When an O atom (bonded to 1 Ga and 2 Zn; 3.95 Å from the defect) at an O vacancy (charge 0; the missing O was bonded to 2 In and 2 Zn; nearest metals In at 1.8 Å, In at 2.2 Å, Zn at 2.5 Å and Zn at 2.6 Å) in a-InGaZnO4 at a low density of 5.24 g/cm³ is calculated with r2SCAN (remark: such values missed their lab check; a learned potential made the glass), the electric quadrupole coupling constant C_Q of the O-17 nucleus is 4.50 MHz and the η (EFG) is 0.63. When an O atom (bonded to 2 In and 1 Ga; 3.46 Å from the defect) at interstitial H (charge +1; as a hydroxyl; nearest metals Zn at 2.5 Å, In at 2.6 Å, Ga at 2.6 Å, In at 2.7 Å and In at 3.0 Å) in amorphous indium gallium zinc oxide with an atomic ratio of In:Ga:Zn = 4:1:1 is calculated with LAK on r2SCAN geometries (remark: such values missed their lab check; a learned potential made the glass), the electric quadrupole coupling constant C_Q of the O-17 nucleus is 4.05 MHz. When an O atom (bonded to 2 In and 1 Ga; 2.41 Å from the defect) at interstitial H (charge +1; as a hydroxyl; nearest metals In at 2.6 Å, In at 2.7 Å, In at 2.7 Å, Ga at 2.9 Å and In at 3.0 Å) in amorphous indium gallium zinc oxide with an atomic ratio of In:Ga:Zn = 10:1:1 is calculated with LAK on r2SCAN geometries (remark: such values missed their lab check; a learned potential made the glass; the sign means little, as η is near 1), the electric quadrupole coupling constant C_Q of the O-17 nucleus is 3.58 MHz. We ran LAK on r2SCAN geometries on an O atom (bonded to 2 In and 2 Zn; 3.49 Å from the defect) at interstitial H (charge +1; as a hydroxyl; nearest metals Zn at 2.5 Å, In at 2.6 Å, Ga at 2.6 Å, In at 3.3 Å and Ga at 3.4 Å) in amorphous In-Ga-Zn oxide (In:Ga:Zn = 4:2:3) (remark: such values missed their lab check; a learned potential made the glass; includes a lasting rearrangement of the glass) and found that its electric quadrupole coupling constant C_Q of the O-17 nucleus is 1.19 MHz. We ran HSE06 on r2SCAN geometries on an O atom (bonded to 2 Ga; 2.83 Å from the defect) at interstitial H (charge -1; as a hydroxyl; nearest metals Ga at 2.3 Å, In at 2.5 Å, In at 2.8 Å, In at 3.1 Å and In at 3.4 Å) in a-In-Ga-O (cation ratio In:Ga = 1:1) (remark: such values missed their lab check; a learned potential made the glass; metals trap two of the electrons, and in HSE06 such forms are almost never as stable as charge +1; includes a lasting rearrangement of the glass; the sign means little, as η is near 1) and found that its electric quadrupole coupling constant C_Q of the O-17 nucleus is -5.42 MHz. When an O atom (bonded to 1 In, 1 Ga and 1 Zn; 2.75 Å from the defect) at interstitial H (charge -1; as H on metal; nearest metals Ga at 1.6 Å, In at 2.4 Å, Zn at 2.9 Å, Ga at 2.9 Å and Ga at 3.0 Å) in amorphous In-Ga-Zn oxide (In:Ga:Zn = 1:3:6) is calculated with r2SCAN (remark: such values missed their lab check; a learned potential made the glass; usually not the lowest form at this charge), the electric quadrupole coupling constant C_Q of the O-17 nucleus is 5.21 MHz and the η (EFG) is 0.55. We ran HSE06 on r2SCAN geometries on an O atom (bonded to 3 In; 3.13 Å from the defect) at an O vacancy holding one H (charge +1; as H on metal; the missing O was bonded to 1 In and 2 Ga; nearest metals In at 1.9 Å, Ga at 2.4 Å, Ga at 2.7 Å, Zn at 3.2 Å and Zn at 3.3 Å) in amorphous In-Ga-Zn oxide (In:Ga:Zn = 2:1:1) (remark: such values missed their lab check; a learned potential made the glass) and found that its electric quadrupole coupling constant C_Q of the O-17 nucleus is -5.23 MHz. We ran LAK on r2SCAN geometries on an O atom (neighbours Zn at 1.84 Å (which has 4 O), Zn at 1.98 Å (4 O), Zn at 2.03 Å (4 O), In at 2.24 Å (5 O); 2.6 Å from the defect) at an O vacancy holding two H (charge 0; as two H on metals; the missing O was bonded to 2 In and 2 Zn; nearest metals Zn at 2.1 Å, Zn at 2.2 Å, In at 2.2 Å, In at 2.5 Å and Zn at 3.5 Å) in amorphous indium gallium zinc oxide with an atomic ratio of In:Ga:Zn = 1:1:2 (remark: such values missed their lab check; a learned potential made the glass) and found that its electric quadrupole coupling constant C_Q of the O-17 nucleus is 2.37 MHz and its η (EFG) is 0.85.